## Pb4 Se5 Sn1 [I4/mmm, tetragonal]
DFT-r2SCAN results
remark: doubtful: the gap is so narrow that the bands may be crossed or inverted
calculated band-gap energy: 0.14 eV

## Al1 In1 S4 Sr1 [Ama2, orthorhombic]
PBE+D3(BJ) results
remark: doubtful: it includes the strain energy of another functional's geometry
energy of mixing ΔE_mix (reference states: SrIn₂S₄ and SrAl₂S₄, both in space group Cccm): 6.282 meV atom⁻¹

## Pt3SSe5 [P3m1], neutral Pt vacancy (site 2 of 3), 36-atom cell
PBE+D3(BJ) results
mean density of states in a window of roughly ±0.4 eV centred on E_F: 0.333 states/eV per atom

## Cs1 Cu2 O4 Rb1(010) slab [Amm2, orthorhombic], d_slab = 7.6 Å
DFT-PBEsol results
ionization potential: 3.68 eV

## Nb2 O5(100) slab [Pmmn, orthorhombic], d_slab = 9.5 Å
DFT-PBEsol results
conduction band minimum below the vacuum level: 4.32 eV
experiment: Nb2 O5 (phase not stated): electron affinity 4.25 eV

## In1 S2 Se2 Ta1(001) slab [P2₁/c, monoclinic], d_slab = 6.3 Å
DFT-PBE results
calculated minimum direct energy gap: 1.017 eV

## VCo2Si [Fm-3m], (110) surface, 6.0 Å film
SevenNet-0 (machine-learned potential) results
surface energy σ: 1.48 J/m^2

## Au4 Bi1 Pb1 [I4̄m2, tetragonal], Sn dopant on a Bi site, -0.8% biaxial strain in the (001) plane, 1/4 doping
DFT (LDA) results
mean density of states in a window of roughly ±0.4 eV centred on E_F: 0.332 states/eV per atom